DFT results

Ba$_{2}$SrOs$_{3}$Ir$_{3}$B$_{6}$ (I$\bar{4}$m2, tetragonal) by r2SCAN, with independent particles -> Im(ñ) of the film at 248 nm 1.63, 248 nm refractive index (RI) of the film 2.74
Ca$_{2}$RhO$_{4}$ (Cmce, orthorhombic) by r2SCAN, with independent particles -> Im(ñ) of the film at 248 nm 0.64, 248 nm refractive index (RI) of the film 2.13